InGaZnO4 (amorphous), O atom (bonded to 1 In and 2 Ga; to 2 In and 2 Ga without the defect; 2.21 Å from the defect) at an O vacancy (charge +2; the missing O was bonded to 1 In and 2 Ga; nearest metals Ga at 1.9 Å, Ga at 2.2 Å, In at 2.3 Å, Zn at 2.8 Å and Zn at 2.9 Å); r²SCAN (remark: such values missed their lab check; a learned potential made the glass); quadrupole coupling C_Q of ¹⁷O 5.31 MHz; field-gradient asymmetry η 0.35
gaseous Hf(NCO)⁻, triplet, anion of: (isocyanato)hafnium; B2GP-PLYP-D3(BJ)//ωB97X-D3(BJ) (remark: the singlet is spin-contaminated, so the true gap is probably about twice this); electronic energy of the singlet relative to the triplet 0.20 eV
α-quartz SiO2 (space group P3221), Zr on Si's site, charge -1, spin 1/2, about C2 symmetry, nucleus: O with 2 Si at 1.60 to 1.63 Å, 3.56 Å from the atom with the most spin, mean of 2 alike; r²SCAN on HSE06 geometries (remark: a lower, rearranged state exists; in a test radical the isotropic part was over 25% off the all-electron value); isotropic ¹⁷O hyperfine coupling a -21.5 MHz; axial ¹⁷O hyperfine coupling b (A∥ = a + 2b) -0.96 MHz
bare TiN(100), C atom (bonded to 3 H and Ga; one of 2 alike) of intact adsorbed GaMe3, coverage 0.86 per nm²; RPBE ΔSCF on r²SCAN+rVV10 geometries (remark: not checked against measurements; the hole is probably overscreened in this small cell); core-level C 1s binding-energy shift (relative to C bonded to 3 H and Ga in gaseous GaMe3, after adding the adsorbate-free surface's work function) -2.33 eV
carbon (space group Fd-3m, no. 227), substitutional iodine atom, [defect] = 1×10²⁰ cm⁻³, q = +1, ignoring scattering from mobile carriers; PBEsol (partly with r²SCAN force constants) + T-matrix and Boltzmann transport (remark: the same calculation in r2SCAN missed its lab check on dopants that give free carriers; from a small supercell, whose images affect the defect strongly; the force constants are rough); reduction of the lattice thermal conductivity at 300 K 84 %; added thermal resistivity at 300 K 2.3 m K/kW
gaseous WF5, name: tungsten pentafluoride; ωB97M-V//ωB97X-D3(BJ) (remark: not checked against measurements); vertical ionization energy 9.73 eV; adiabatic ionization energy 9.18 eV; vertical electron affinity 1.67 eV; adiabatic electron affinity 2.35 eV; anion vertical detachment energy 3.26 eV
hydroxylated monoclinic ZrO2(-111) with 4.5 bridging OH nm⁻², reaction [C2H3O2]* + MoO2Cl2 → Cl* + [C2H3O2]MoO2Cl* at a full inhibitor layer of acetic acid (bound by AcOH + OH* → C2H3O2* + H2O; 4.5 per nm²), less one molecule per cell,, A = 1.33 nm² per cell; optB88-vdW//r²SCAN+rVV10 (remark: not checked against measurements; in the adsorbed product the ligand only bridges to the surface); reaction energy (from the separated reactants to the adsorbed products) -0.57 eV
bare Ru(0001) compared with β-Si3N4(0001) terminated by 6.0 OH and 6.0 NH groups per nm², initial uptake of tricarbonyl(trimethylenemethane)ruthenium after the inhibitor aniline (100 Pa; a full layer wherever it stays), precursor pressure of 10 Pa; transition-state theory on rev-vdW-DF2//r²SCAN+rVV10 (no better than guessing on published processes) (remark: this method missed its lab check on sticking probabilities; first steps on ideal surfaces, not a film's selectivity; the limits are for a further step that takes 1 s or no time; the slab has a lower form; this approach missed its lab check on selectivity; uptake on Ru(0001) may be too high; uptake on hydroxylated Si3N4 may be too low); lower limit of log10 of the uptake rate on Ru(0001) over that on hydroxylated Si3N4 (250 °C) 13.0; lower limit of log10 of the uptake rate on Ru(0001) over that on hydroxylated Si3N4 (350 °C) 11.6; upper limit of log10 of the uptake rate on Ru(0001) over that on hydroxylated Si3N4 (250 °C) 15.4; upper limit of log10 of the uptake rate on Ru(0001) over that on hydroxylated Si3N4 (350 °C) 14.6
In–As oxidation by Br2(aq) in InAs modeled as the InCl2(H2O)-AsH2 cluster, 3 extra explicit waters, c(etchant) = 1 mol/L, oxidation in one step; LC-ωPBE-D3(BJ)/SMD//B3LYP-D4 (remark: this method missed its lab check; rough, as its top isn't a saddle; the metal has fewer neighbors than in many solids, so may react far more easily than its film; the metal may hold too few waters; ωB97M-V's barriers on metals are below measured ones); Gibbs energy barrier at 25 °C (largest rise from the reactants or any minimum reached first) 12.3 kJ/mol; log10 of the Eyring rate per bond in s⁻¹ (25 °C, 1 mol/L of etchant) 10.6
NH2/NH-terminated β-Si3N4(0001) (6.0 NH2 nm⁻², 6.0 NH nm⁻²), band of the N-H stretch of hydrogen-bonded NH bonded to two Si (the higher in wavenumber of 2 such; one mode per cell) at the reacting site after the step N-H* + SiH2I2 → N-SiH2I* + HI, in-plane cell area of 1.5 nm²; r²SCAN+rVV10 (remark: such values missed their lab check in r2SCAN+rVV10; the product may have lower forms; rough for a hydrogen-bonded group); anharmonic wavenumber (Morse estimate) 3128 cm-1
elementary step AlHF* + * → AlH* + F* on RuAl(100) with Al termination; harmonic transition-state theory on optB88-vdW//rev-vdW-DF2 (remark: the same calculation in rev-vdW-DF2 missed its lab check on barriers); log10 of the forward rate constant in s⁻¹ (200 °C) 7.5; log10 of the forward rate constant in s⁻¹ (300 °C) 8.5; log10 of the forward rate constant in s⁻¹ (400 °C) 9.2; log10 of the backward rate constant in s⁻¹ (300 °C, per site at unit coverages) 10.2
Ca and Hf co-doped wurtzite Al0.75Sc0.25N (2.08% and 2.08% of cation sites, respectively), zero stress, single Al34Sc12HfCaN48 SQS, homogeneous polarization switching via the nonpolar h-BN-like phase; r²SCAN (remark: not checked against measurements); switching barrier 125.8 meV per formula unit; energy of the reversed state relative to the start, with the dopants left in place 10.0 meV per formula unit; spontaneous polarization (half the charge switched along c) 114.8 μC/cm²
amorphous In-Ga-Zn oxide (In:Ga:Zn = 5:1:3), O atom (bonded to 1 In and 2 Zn at 1.99 to 2.04 Å), defect-free, quenched sample 2; r²SCAN (remark: such values missed their lab check; a learned potential made the glass); quadrupole coupling C_Q of ¹⁷O -4.97 MHz; field-gradient asymmetry η 0.64
iron monoaluminide (space group Pm-3m, no. 221), (110) face, bulk cleaved between layers separated by 2.01 Å, 16.1 Å slab with Fe and Al in each outermost layer, after relaxation in the 1×1 cell, Fe lying 2.28 Å inward of the outermost atom; r²SCAN (remark: a lower, probably false magnetic state was set aside); outward displacement from the bulk site 0.07 Å; lateral displacement from the bulk site 0.00 Å; Bader charge -1.52 e; shortest Fe-Fe distance 2.301 Å
orthorhombic antipolar ZrO2 (space group No. 61, Pbca) containing barium on 3.12% of its cation sites and charge-balancing oxygen vacancies on 1.56% of its O sites, epitaxial constraint: polar phase (001), biaxial strain +2%, orientation of lowest energy for this phase, 1 SQS, Zr31BaO63; HSE06 on r²SCAN+rVV10 geometries (remark: not checked against measurements); highest filled level relative to the polar Pca21 film's (aligned at the anions) -0.13 eV; lowest empty level relative to the polar Pca21 film's (aligned at the anions) 0.02 eV
HfO2(-111) (monoclinic phase, bare surface), etch step NF3(g) → F (on 1 Hf) + NF2 (on 1 Hf) (NF3 breaking its N-F bond), surface area of 1.31 nm² per cell; RPBE//r²SCAN+rVV10 (remark: not checked against measurements); adsorption energy before reaction (negative if bound) 0.19 eV